Relaxed structures from a DFT study of these cases, among others:
- the reaction HCl(g) → HCl(surface, split or whole) on GaN(10-10), with one OH on each top Ga and one H on each top N, after adsorbing 1.0 HCl per nm²
- the removal of one surface atom as NH3(g) on GaN(10-10), with one OH on each top Ga and one H on each top N, after adsorbing 1.0 HCl per nm²
- the reaction HCl(g) → HCl(surface, split or whole) on GaN(10-10), with one OH on each top Ga and one H on each top N, after adsorbing 2.0 HCl per nm²
- the removal of one surface atom as NH3(g) on GaN(10-10), with one OH on each top Ga and one H on each top N, after adsorbing 2.0 HCl per nm²
- the reaction HCl(g) → HCl(surface, split or whole) on GaN(10-10), with one OH on each top Ga and one H on each top N, after adsorbing 4.1 HCl per nm²
- the removal of one surface atom as GaCl3(g) on GaN(10-10), with one OH on each top Ga and one H on each top N, after adsorbing 4.1 HCl per nm²
- the removal of one surface atom as NH3(g) on GaN(10-10), with one OH on each top Ga and one H on each top N, after adsorbing 4.1 HCl per nm²
- the reaction HCl(g) → HCl(surface, split or whole) on GaN(10-10), with one OH on each top Ga and one H on each top N, after adsorbing 6.1 HCl per nm²

They can include metastable forms and reference structures, such as a clean host or a free molecule. Learned potentials proposed many of the starting structures, and made any amorphous part.

The starting surface (Ga48H24N48O12), relaxed in r2SCAN+rVV10 with the first 66 atoms held:
132
Lattice="10.8451 0 0 -4.9375 9.0948 0 0 0 33" pbc="T T F"
H 3.904 1.335 2
H 6.695 2.85 2.001
H -1.358 4.366 2.001
H 1.434 5.881 2.001
H 4.227 7.397 2
H -3.826 8.913 2
O 1.875 0.175 2.474
O 4.667 1.692 2.474
O 7.458 3.207 2.474
O -0.595 4.723 2.474
O 2.197 6.238 2.474
O 4.99 7.754 2.474
H 8.355 1.286 3.27
H 0.302 2.801 3.27
H 3.094 4.317 3.27
H 5.886 5.833 3.27
H -2.167 7.349 3.27
H 0.626 8.865 3.27
Ga 1.416 0.73 4.147
Ga 4.208 2.245 4.147
Ga 7 3.761 4.147
Ga -1.053 5.277 4.147
Ga 1.739 6.793 4.147
Ga 4.531 8.308 4.147
N 8.535 0.926 4.213
N 0.482 2.442 4.213
N 3.275 3.957 4.213
N 6.067 5.473 4.213
N -1.986 6.989 4.213
N 0.806 8.505 4.213
Ga 6.812 0.773 5.089
N 3.098 0.956 5.089
Ga -1.241 2.288 5.089
N 5.89 2.471 5.09
Ga 1.551 3.804 5.089
N -2.163 3.987 5.09
Ga 4.343 5.32 5.089
N 0.629 5.503 5.089
Ga -3.71 6.836 5.089
N 3.421 7.019 5.089
Ga -0.918 8.352 5.089
N -4.632 8.535 5.089
Ga 0.002 0.001 6.917
N 7.124 0.199 6.915
Ga 2.794 1.516 6.917
N -0.929 1.715 6.915
Ga 5.586 3.032 6.918
N 1.863 3.231 6.915
Ga -2.467 4.548 6.918
N 4.656 4.747 6.915
Ga 0.325 6.064 6.917
N -3.397 6.262 6.915
Ga 3.117 7.58 6.917
N -0.605 7.778 6.915
Ga 5.424 0.001 7.837
N 1.702 0.199 7.839
Ga 8.216 1.518 7.838
N 4.494 1.715 7.839
Ga 0.163 3.033 7.837
N 7.285 3.231 7.84
Ga 2.955 4.549 7.837
N -0.767 4.746 7.839
Ga 5.747 6.064 7.838
N 2.025 6.262 7.839
Ga -2.306 7.58 7.837
N 4.817 7.778 7.839
Ga 1.397 0.759 9.671
N 8.52 0.957 9.67
Ga 4.189 2.275 9.671
N 0.467 2.473 9.67
Ga 6.982 3.791 9.672
N 3.26 3.989 9.67
Ga -1.071 5.307 9.671
N 6.052 5.505 9.67
Ga 1.721 6.822 9.671
N -2.002 7.02 9.67
Ga 4.513 8.338 9.671
N 0.791 8.536 9.67
Ga 6.82 0.758 10.592
N 3.097 0.956 10.593
Ga -1.233 2.274 10.591
N 5.89 2.472 10.594
Ga 1.56 3.79 10.591
N -2.163 3.988 10.594
Ga 4.351 5.306 10.591
N 0.629 5.504 10.593
Ga -3.701 6.822 10.592
N 3.421 7.02 10.594
Ga -0.909 8.337 10.591
N -4.632 8.536 10.594
Ga -0.005 0.015 12.42
N 7.126 0.198 12.421
Ga 2.787 1.531 12.419
N -0.927 1.714 12.42
Ga 5.58 3.047 12.42
N 1.865 3.229 12.419
Ga -2.474 4.563 12.42
N 4.657 4.745 12.42
Ga 0.318 6.079 12.419
N -3.396 6.261 12.421
Ga 3.111 7.594 12.42
N -0.604 7.777 12.418
N 1.72 0.169 13.295
N 4.512 1.685 13.296
N 7.304 3.201 13.296
N -0.749 4.717 13.296
N 2.043 6.232 13.295
N 4.836 7.749 13.296
Ga 8.232 1.486 13.363
Ga 0.179 3.002 13.361
Ga 2.971 4.517 13.361
Ga 5.763 6.033 13.362
Ga -2.289 7.549 13.362
Ga 0.501 9.065 13.362
H 1.517 0.517 14.238
H 4.307 2.033 14.238
H 7.1 3.549 14.239
H -0.952 5.065 14.239
H 1.839 6.579 14.239
H 4.632 8.097 14.238
O 8.454 0.802 15.035
O 0.399 2.318 15.035
O 3.186 3.829 15.034
O 5.975 5.344 15.034
O -2.067 6.867 15.035
O 0.709 8.374 15.034
H 9.171 1.248 15.505
H 1.117 2.763 15.504
H 3.902 4.275 15.507
H 6.685 5.79 15.514
H -1.345 7.311 15.499
H 1.417 8.82 15.517

The surface at one coverage (ClGa48H25N48O12), relaxed in r2SCAN+rVV10 with the first 66 atoms held:
134
Lattice="10.8451 0 0 -4.9375 9.0948 0 0 0 33" pbc="T T F"
H 3.904 1.335 2
H 6.695 2.85 2.001
H -1.358 4.366 2.001
H 1.434 5.881 2.001
H 4.227 7.397 2
H -3.826 8.913 2
O 1.875 0.175 2.474
O 4.667 1.692 2.474
O 7.458 3.207 2.474
O -0.595 4.723 2.474
O 2.197 6.238 2.474
O 4.99 7.754 2.474
H 8.355 1.286 3.27
H 0.302 2.801 3.27
H 3.094 4.317 3.27
H 5.886 5.833 3.27
H -2.167 7.349 3.27
H 0.626 8.865 3.27
Ga 1.416 0.73 4.147
Ga 4.208 2.245 4.147
Ga 7 3.761 4.147
Ga -1.053 5.277 4.147
Ga 1.739 6.793 4.147
Ga 4.531 8.308 4.147
N 8.535 0.926 4.213
N 0.482 2.442 4.213
N 3.275 3.957 4.213
N 6.067 5.473 4.213
N -1.986 6.989 4.213
N 0.806 8.505 4.213
Ga 6.812 0.773 5.089
N 3.098 0.956 5.089
Ga -1.241 2.288 5.089
N 5.89 2.471 5.09
Ga 1.551 3.804 5.089
N -2.163 3.987 5.09
Ga 4.343 5.32 5.089
N 0.629 5.503 5.089
Ga -3.71 6.836 5.089
N 3.421 7.019 5.089
Ga -0.918 8.352 5.089
N -4.632 8.535 5.089
Ga 0.002 0.001 6.917
N 7.124 0.199 6.915
Ga 2.794 1.516 6.917
N -0.929 1.715 6.915
Ga 5.586 3.032 6.918
N 1.863 3.231 6.915
Ga -2.467 4.548 6.918
N 4.656 4.747 6.915
Ga 0.325 6.064 6.917
N -3.397 6.262 6.915
Ga 3.117 7.58 6.917
N -0.605 7.778 6.915
Ga 5.424 0.001 7.837
N 1.702 0.199 7.839
Ga 8.216 1.518 7.838
N 4.494 1.715 7.839
Ga 0.163 3.033 7.837
N 7.285 3.231 7.84
Ga 2.955 4.549 7.837
N -0.767 4.746 7.839
Ga 5.747 6.064 7.838
N 2.025 6.262 7.839
Ga -2.306 7.58 7.837
N 4.817 7.778 7.839
Ga 1.401 0.76 9.674
N 8.521 0.957 9.661
Ga 4.187 2.274 9.673
N 0.472 2.475 9.67
Ga 6.98 3.791 9.672
N 3.253 3.985 9.671
Ga -1.071 5.307 9.673
N 6.054 5.505 9.668
Ga 1.72 6.821 9.671
N -1.998 7.024 9.677
Ga 4.514 8.34 9.667
N 0.785 8.533 9.672
Ga 6.82 0.76 10.581
N 3.099 0.957 10.606
Ga -1.235 2.277 10.579
N 5.888 2.472 10.591
Ga 1.558 3.789 10.606
N -2.166 3.992 10.595
Ga 4.351 5.305 10.581
N 0.627 5.504 10.596
Ga -3.702 6.82 10.589
N 3.424 7.02 10.582
Ga -0.906 8.338 10.608
N -4.629 8.533 10.589
Ga 10.832 0.019 12.409
N 7.127 0.204 12.395
Ga 2.794 1.536 12.434
N -0.929 1.711 12.391
Ga 5.579 3.039 12.42
N 1.865 3.228 12.449
Ga -2.474 4.559 12.425
N 4.659 4.739 12.399
Ga 0.321 6.071 12.428
N -3.398 6.262 12.43
Ga 3.109 7.603 12.404
N -0.607 7.776 12.456
N 1.707 0.182 13.295
Ga 8.238 1.48 13.342
N 4.518 1.678 13.315
N 7.304 3.196 13.292
N -0.752 4.71 13.284
Ga 5.747 6.031 13.35
N 2.05 6.241 13.266
Ga -2.308 7.572 13.349
N 4.835 7.748 13.286
Ga 0.16 2.991 13.367
Ga 2.978 4.535 13.356
Ga 0.53 9.059 13.394
H 1.509 0.513 14.246
H 7.106 3.526 14.242
H 1.847 6.585 14.212
H 4.622 8.102 14.226
H 4.33 2.022 14.262
H -0.865 5.004 14.258
O 8.485 0.793 15.009
O 0.222 2.218 15.015
O 5.862 5.28 15.012
O 0.975 8.421 15.032
O 3.324 4.014 15.074
H 9.259 1.225 15.406
H 4.17 4.408 15.354
H 1.753 8.894 15.367
Cl -2.133 6.969 15.456
H 6.475 5.74 15.597
H 0.438 2.88 15.687
H 1.868 4.65 15.847
O 0.904 4.848 15.885
H 0.796 5.681 16.356

The surface at one coverage (ClGa48H25N48O12), relaxed in r2SCAN+rVV10 with the first 66 atoms held:
134
Lattice="10.8451 0 0 -4.9375 9.0948 0 0 0 33" pbc="T T F"
H 3.904 1.335 2
H 6.695 2.85 2.001
H -1.358 4.366 2.001
H 1.434 5.881 2.001
H 4.227 7.397 2
H -3.826 8.913 2
O 1.875 0.175 2.474
O 4.667 1.692 2.474
O 7.458 3.207 2.474
O -0.595 4.723 2.474
O 2.197 6.238 2.474
O 4.99 7.754 2.474
H 8.355 1.286 3.27
H 0.302 2.801 3.27
H 3.094 4.317 3.27
H 5.886 5.833 3.27
H -2.167 7.349 3.27
H 0.626 8.865 3.27
Ga 1.416 0.73 4.147
Ga 4.208 2.245 4.147
Ga 7 3.761 4.147
Ga -1.053 5.277 4.147
Ga 1.739 6.793 4.147
Ga 4.531 8.308 4.147
N 8.535 0.926 4.213
N 0.482 2.442 4.213
N 3.275 3.957 4.213
N 6.067 5.473 4.213
N -1.986 6.989 4.213
N 0.806 8.505 4.213
Ga 6.812 0.773 5.089
N 3.098 0.956 5.089
Ga -1.241 2.288 5.089
N 5.89 2.471 5.09
Ga 1.551 3.804 5.089
N -2.163 3.987 5.09
Ga 4.343 5.32 5.089
N 0.629 5.503 5.089
Ga -3.71 6.836 5.089
N 3.421 7.019 5.089
Ga -0.918 8.352 5.089
N -4.632 8.535 5.089
Ga 0.002 0.001 6.917
N 7.124 0.199 6.915
Ga 2.794 1.516 6.917
N -0.929 1.715 6.915
Ga 5.586 3.032 6.918
N 1.863 3.231 6.915
Ga -2.467 4.548 6.918
N 4.656 4.747 6.915
Ga 0.325 6.064 6.917
N -3.397 6.262 6.915
Ga 3.117 7.58 6.917
N -0.605 7.778 6.915
Ga 5.424 0.001 7.837
N 1.702 0.199 7.839
Ga 8.216 1.518 7.838
N 4.494 1.715 7.839
Ga 0.163 3.033 7.837
N 7.285 3.231 7.84
Ga 2.955 4.549 7.837
N -0.767 4.746 7.839
Ga 5.747 6.064 7.838
N 2.025 6.262 7.839
Ga -2.306 7.58 7.837
N 4.817 7.778 7.839
Ga 1.392 0.758 9.669
N 8.521 0.957 9.669
Ga 4.189 2.274 9.671
N 0.474 2.478 9.678
Ga 6.985 3.796 9.668
N 3.253 3.986 9.672
Ga -1.075 5.303 9.67
N 6.054 5.507 9.666
Ga 1.718 6.82 9.671
N -2 7.021 9.675
Ga 4.519 8.342 9.666
N 0.785 8.535 9.678
Ga 6.821 0.76 10.585
N 3.09 0.955 10.587
Ga -1.231 2.276 10.59
N 5.897 2.474 10.579
Ga 1.564 3.795 10.617
N -2.164 3.988 10.597
Ga 4.348 5.31 10.579
N 0.621 5.502 10.587
Ga -3.699 6.819 10.602
N 3.426 7.029 10.574
Ga -0.916 8.336 10.605
N -4.63 8.533 10.595
Ga -0.001 0.006 12.423
N 7.122 0.189 12.435
Ga 2.773 1.531 12.407
N 9.917 1.706 12.407
Ga 5.577 3.068 12.394
Ga -2.466 4.56 12.429
N 4.644 4.743 12.394
Ga 0.313 6.069 12.415
N -3.391 6.258 12.425
Ga 3.116 7.588 12.401
N 1.88 3.238 12.477
N -0.601 7.777 12.457
O 4.521 1.668 13.111
O 2.053 6.214 13.109
Ga 5.423 0.01 13.316
N 1.738 0.167 13.299
N 7.284 3.187 13.297
N -0.729 4.706 13.301
N 4.823 7.73 13.292
Ga 8.243 1.493 13.36
Ga 0.176 2.988 13.396
Ga 2.982 4.554 13.404
Ga 5.767 6.013 13.366
Ga -2.293 7.52 13.445
H 1.516 0.539 14.23
H 7.085 3.559 14.235
H -0.954 5.108 14.23
H 4.642 8.071 14.241
O 8.778 0.96 15.021
O 0.451 2.261 15.039
O 6.129 5.384 15.024
O 3.432 4.513 15.126
N -1.984 6.721 15.092
H -0.38 1.856 15.343
H 5.273 5.067 15.375
H -2.837 6.375 15.528
Cl 0.73 8.847 15.476
H 8.045 0.742 15.608
H 3.317 3.642 15.601
H -1.457 7.26 15.768
H 3.603 1.342 16.144
H 2.075 1.997 16.155
N 3.048 2.143 16.424
H 3.093 2.205 17.433

The surface at one coverage (Cl2Ga48H26N48O12), relaxed in r2SCAN+rVV10 with the first 66 atoms held:
136
Lattice="10.8451 0 0 -4.9375 9.0948 0 0 0 33" pbc="T T F"
H 3.904 1.335 2
H 6.695 2.85 2.001
H -1.358 4.366 2.001
H 1.434 5.881 2.001
H 4.227 7.397 2
H -3.826 8.913 2
O 1.875 0.175 2.474
O 4.667 1.692 2.474
O 7.458 3.207 2.474
O -0.595 4.723 2.474
O 2.197 6.238 2.474
O 4.99 7.754 2.474
H 8.355 1.286 3.27
H 0.302 2.801 3.27
H 3.094 4.317 3.27
H 5.886 5.833 3.27
H -2.167 7.349 3.27
H 0.626 8.865 3.27
Ga 1.416 0.73 4.147
Ga 4.208 2.245 4.147
Ga 7 3.761 4.147
Ga -1.053 5.277 4.147
Ga 1.739 6.793 4.147
Ga 4.531 8.308 4.147
N 8.535 0.926 4.213
N 0.482 2.442 4.213
N 3.275 3.957 4.213
N 6.067 5.473 4.213
N -1.986 6.989 4.213
N 0.806 8.505 4.213
Ga 6.812 0.773 5.089
N 3.098 0.956 5.089
Ga -1.241 2.288 5.089
N 5.89 2.471 5.09
Ga 1.551 3.804 5.089
N -2.163 3.987 5.09
Ga 4.343 5.32 5.089
N 0.629 5.503 5.089
Ga -3.71 6.836 5.089
N 3.421 7.019 5.089
Ga -0.918 8.352 5.089
N -4.632 8.535 5.089
Ga 0.002 0.001 6.917
N 7.124 0.199 6.915
Ga 2.794 1.516 6.917
N -0.929 1.715 6.915
Ga 5.586 3.032 6.918
N 1.863 3.231 6.915
Ga -2.467 4.548 6.918
N 4.656 4.747 6.915
Ga 0.325 6.064 6.917
N -3.397 6.262 6.915
Ga 3.117 7.58 6.917
N -0.605 7.778 6.915
Ga 5.424 0.001 7.837
N 1.702 0.199 7.839
Ga 8.216 1.518 7.838
N 4.494 1.715 7.839
Ga 0.163 3.033 7.837
N 7.285 3.231 7.84
Ga 2.955 4.549 7.837
N -0.767 4.746 7.839
Ga 5.747 6.064 7.838
N 2.025 6.262 7.839
Ga -2.306 7.58 7.837
N 4.817 7.778 7.839
Ga 1.398 0.759 9.671
N 8.521 0.958 9.67
Ga 4.189 2.274 9.67
N 0.468 2.473 9.67
Ga 6.984 3.791 9.673
N 3.258 3.987 9.663
Ga -1.073 5.305 9.673
N 6.056 5.505 9.665
Ga 1.719 6.822 9.672
N -1.999 7.021 9.675
Ga 4.513 8.339 9.67
N 0.786 8.535 9.676
Ga 6.823 0.758 10.59
N 3.101 0.954 10.595
Ga -1.231 2.275 10.595
N 5.892 2.468 10.588
Ga 1.559 3.794 10.588
N -2.163 3.99 10.601
Ga 4.349 5.31 10.573
N 0.624 5.508 10.597
Ga -3.702 6.821 10.591
N 3.417 7.024 10.59
Ga -0.91 8.334 10.601
N -4.63 8.534 10.587
Ga 10.833 0.013 12.416
N 7.119 0.202 12.427
Ga 2.777 1.54 12.416
N -0.929 1.71 12.417
Ga 5.582 3.052 12.408
N 1.869 3.236 12.411
Ga -2.467 4.557 12.434
N 4.664 4.742 12.382
Ga 0.32 6.059 12.433
N -3.391 6.258 12.425
Ga 3.108 7.596 12.423
N -0.609 7.769 12.458
N 1.714 0.18 13.28
N 4.502 1.698 13.289
N 7.295 3.204 13.294
Ga 2.987 4.517 13.335
N -0.745 4.697 13.302
Ga 5.749 6.031 13.339
N 2.047 6.228 13.274
N 4.833 7.739 13.263
Ga 0.494 9.094 13.343
Ga 8.244 1.499 13.374
Ga 0.19 2.986 13.379
Ga -2.321 7.569 13.36
H 1.504 0.526 14.224
H 4.315 2.035 14.239
H 7.104 3.539 14.244
H 1.866 6.48 14.249
H 4.744 8.037 14.24
H -0.867 5.003 14.272
O 0.575 2.243 14.981
O 5.836 5.287 15.003
O 8.613 1.005 15.077
O 3.363 4.014 15.051
H 4.211 4.437 15.297
Cl -2.146 6.923 15.449
H 7.832 0.638 15.511
Cl 0.874 8.607 15.459
H 0.644 2.926 15.661
H 6.201 5.897 15.654
H 10.123 0.228 15.822
H 1.955 4.641 15.851
O 1.004 4.904 15.908
O 5.729 8.52 15.96
H -4.291 8.83 16.343
H 0.923 5.548 16.617

The surface at one coverage (Cl2Ga48H26N48O12), relaxed in r2SCAN+rVV10 with the first 66 atoms held:
136
Lattice="10.8451 0 0 -4.9375 9.0948 0 0 0 33" pbc="T T F"
H 3.904 1.335 2
H 6.695 2.85 2.001
H -1.358 4.366 2.001
H 1.434 5.881 2.001
H 4.227 7.397 2
H -3.826 8.913 2
O 1.875 0.175 2.474
O 4.667 1.692 2.474
O 7.458 3.207 2.474
O -0.595 4.723 2.474
O 2.197 6.238 2.474
O 4.99 7.754 2.474
H 8.355 1.286 3.27
H 0.302 2.801 3.27
H 3.094 4.317 3.27
H 5.886 5.833 3.27
H -2.167 7.349 3.27
H 0.626 8.865 3.27
Ga 1.416 0.73 4.147
Ga 4.208 2.245 4.147
Ga 7 3.761 4.147
Ga -1.053 5.277 4.147
Ga 1.739 6.793 4.147
Ga 4.531 8.308 4.147
N 8.535 0.926 4.213
N 0.482 2.442 4.213
N 3.275 3.957 4.213
N 6.067 5.473 4.213
N -1.986 6.989 4.213
N 0.806 8.505 4.213
Ga 6.812 0.773 5.089
N 3.098 0.956 5.089
Ga -1.241 2.288 5.089
N 5.89 2.471 5.09
Ga 1.551 3.804 5.089
N -2.163 3.987 5.09
Ga 4.343 5.32 5.089
N 0.629 5.503 5.089
Ga -3.71 6.836 5.089
N 3.421 7.019 5.089
Ga -0.918 8.352 5.089
N -4.632 8.535 5.089
Ga 0.002 0.001 6.917
N 7.124 0.199 6.915
Ga 2.794 1.516 6.917
N -0.929 1.715 6.915
Ga 5.586 3.032 6.918
N 1.863 3.231 6.915
Ga -2.467 4.548 6.918
N 4.656 4.747 6.915
Ga 0.325 6.064 6.917
N -3.397 6.262 6.915
Ga 3.117 7.58 6.917
N -0.605 7.778 6.915
Ga 5.424 0.001 7.837
N 1.702 0.199 7.839
Ga 8.216 1.518 7.838
N 4.494 1.715 7.839
Ga 0.163 3.033 7.837
N 7.285 3.231 7.84
Ga 2.955 4.549 7.837
N -0.767 4.746 7.839
Ga 5.747 6.064 7.838
N 2.025 6.262 7.839
Ga -2.306 7.58 7.837
N 4.817 7.778 7.839
Ga 1.4 0.762 9.667
N 8.517 0.955 9.668
Ga 4.191 2.274 9.673
N 0.469 2.476 9.667
Ga 6.983 3.791 9.672
N 3.256 3.986 9.669
Ga -1.071 5.306 9.676
N 6.054 5.503 9.665
Ga 1.717 6.822 9.672
N -2 7.02 9.676
Ga 4.514 8.339 9.668
N 0.787 8.536 9.679
Ga 6.824 0.757 10.6
N 3.098 0.954 10.594
Ga -1.236 2.279 10.581
N 5.895 2.47 10.592
Ga 1.555 3.794 10.597
N -2.168 3.993 10.601
Ga 4.35 5.309 10.577
N 0.625 5.509 10.604
Ga 7.143 6.817 10.589
N 3.419 7.022 10.581
Ga -0.911 8.334 10.603
N -4.624 8.533 10.579
Ga -0.008 0.029 12.394
N 7.119 0.193 12.439
Ga 2.781 1.541 12.414
N -0.931 1.718 12.39
Ga 5.588 3.05 12.414
N 1.861 3.232 12.43
Ga 8.374 4.548 12.437
N 4.669 4.745 12.393
Ga 0.326 6.068 12.445
N 7.447 6.251 12.429
Ga 3.111 7.588 12.413
N -0.614 7.771 12.459
N 4.847 7.757 13.241
N 1.711 0.182 13.29
N 4.501 1.703 13.272
N 7.307 3.181 13.316
Ga 2.987 4.521 13.342
N -0.751 4.708 13.297
Ga 5.742 6.044 13.342
N 2.054 6.228 13.273
Ga 5.427 0.001 13.364
Ga 8.254 1.46 13.392
Ga 0.168 2.995 13.36
Ga -2.319 7.566 13.354
H 1.513 0.524 14.237
H 4.313 2.034 14.224
H 4.635 8.099 14.184
H 7.108 3.502 14.268
H -0.862 4.998 14.273
H 1.963 6.506 14.257
O 8.714 0.807 15.024
O 0.306 2.233 15.009
O 3.352 3.905 15.024
O 5.78 5.421 15.066
H 9.528 1.272 15.297
H 4.163 4.33 15.35
H 6.556 5.741 15.545
Cl -2.231 6.889 15.45
Cl 0.728 8.671 15.475
H 0.513 2.905 15.676
H 1.931 4.586 15.823
O 0.982 4.833 15.903
O 3.37 7.032 15.882
H 3.427 8 15.933
H 4.271 6.686 15.957
H 0.969 5.636 16.433

The surface at one coverage (Cl2Ga48H26N48O12), relaxed in r2SCAN+rVV10 with the first 66 atoms held:
136
Lattice="10.8451 0 0 -4.9375 9.0948 0 0 0 33" pbc="T T F"
H 3.904 1.335 2
H 6.695 2.85 2.001
H -1.358 4.366 2.001
H 1.434 5.881 2.001
H 4.227 7.397 2
H -3.826 8.913 2
O 1.875 0.175 2.474
O 4.667 1.692 2.474
O 7.458 3.207 2.474
O -0.595 4.723 2.474
O 2.197 6.238 2.474
O 4.99 7.754 2.474
H 8.355 1.286 3.27
H 0.302 2.801 3.27
H 3.094 4.317 3.27
H 5.886 5.833 3.27
H -2.167 7.349 3.27
H 0.626 8.865 3.27
Ga 1.416 0.73 4.147
Ga 4.208 2.245 4.147
Ga 7 3.761 4.147
Ga -1.053 5.277 4.147
Ga 1.739 6.793 4.147
Ga 4.531 8.308 4.147
N 8.535 0.926 4.213
N 0.482 2.442 4.213
N 3.275 3.957 4.213
N 6.067 5.473 4.213
N -1.986 6.989 4.213
N 0.806 8.505 4.213
Ga 6.812 0.773 5.089
N 3.098 0.956 5.089
Ga -1.241 2.288 5.089
N 5.89 2.471 5.09
Ga 1.551 3.804 5.089
N -2.163 3.987 5.09
Ga 4.343 5.32 5.089
N 0.629 5.503 5.089
Ga -3.71 6.836 5.089
N 3.421 7.019 5.089
Ga -0.918 8.352 5.089
N -4.632 8.535 5.089
Ga 0.002 0.001 6.917
N 7.124 0.199 6.915
Ga 2.794 1.516 6.917
N -0.929 1.715 6.915
Ga 5.586 3.032 6.918
N 1.863 3.231 6.915
Ga -2.467 4.548 6.918
N 4.656 4.747 6.915
Ga 0.325 6.064 6.917
N -3.397 6.262 6.915
Ga 3.117 7.58 6.917
N -0.605 7.778 6.915
Ga 5.424 0.001 7.837
N 1.702 0.199 7.839
Ga 8.216 1.518 7.838
N 4.494 1.715 7.839
Ga 0.163 3.033 7.837
N 7.285 3.231 7.84
Ga 2.955 4.549 7.837
N -0.767 4.746 7.839
Ga 5.747 6.064 7.838
N 2.025 6.262 7.839
Ga -2.306 7.58 7.837
N 4.817 7.778 7.839
Ga 1.397 0.758 9.675
N 8.525 0.959 9.678
Ga 4.187 2.274 9.669
N 0.463 2.469 9.678
Ga 6.982 3.79 9.669
N 3.257 3.986 9.664
Ga -1.071 5.306 9.668
N 6.056 5.507 9.67
Ga 1.723 6.824 9.669
N -2.006 7.018 9.67
Ga 4.515 8.338 9.675
N 0.794 8.537 9.664
Ga 6.821 0.755 10.588
N 3.095 0.963 10.598
Ga -1.229 2.269 10.61
N 5.89 2.466 10.582
Ga 1.562 3.787 10.588
N -2.16 3.983 10.587
Ga 4.347 5.312 10.575
N 0.634 5.5 10.582
Ga -3.704 6.826 10.603
N 3.418 7.026 10.598
Ga -0.912 8.345 10.575
N -4.634 8.54 10.603
N 7.134 0.196 12.425
Ga 2.788 1.52 12.437
Ga 5.568 3.053 12.399
N 1.86 3.221 12.425
Ga -2.481 4.574 12.402
N 4.643 4.741 12.383
Ga 0.317 6.09 12.399
N -3.399 6.264 12.44
Ga 3.118 7.587 12.437
N -0.594 7.786 12.383
Ga -4.929 9.082 12.449
N -0.922 1.702 12.477
N 1.736 0.157 13.299
N 4.521 1.688 13.294
N 7.293 3.218 13.259
Ga 2.977 4.524 13.344
N -0.761 4.734 13.259
N 2.032 6.224 13.294
N 4.833 7.726 13.299
Ga 0.496 9.065 13.344
Ga 8.201 1.515 13.352
Ga 0.173 3.045 13.352
Ga 5.756 6.011 13.364
Ga -2.266 7.543 13.364
H 4.347 2.047 14.238
H 7.096 3.569 14.205
H -0.948 5.091 14.205
H 1.826 6.566 14.238
H 1.508 0.357 14.283
H 4.79 8.027 14.283
O 3.548 3.989 14.994
O 6.014 5.246 14.997
O -1.765 6.911 14.997
O 0.633 8.294 14.994
H 5.179 4.815 15.266
H -0.949 7.376 15.267
Cl 8.219 1.019 15.49
Cl 0.58 2.76 15.49
H 2.828 3.765 15.594
H 1.214 8.777 15.594
O -4.683 8.629 15.684
H -0.125 0.229 16.23
H -4.309 7.939 16.306
H 6.731 6.005 16.486
H -2.794 6.721 16.49
O -3.61 6.649 17.022
